## Pt2CoVSi4 (Pm)
DFT (PBE) results
near-Fermi-level density of states (DOS, window half-width ≈ 0.2 eV): 0.555 states/eV per atom
spin polarization ratio near the Fermi energy: 34.20 %
largest on-site spin moment: 0.925 μB

## cubic Ti₃InN₄ (#221)
DFT (PBE) results
near-Fermi-level density of states (DOS, window half-width ≈ 0.2 eV): 0.465 states/eV per atom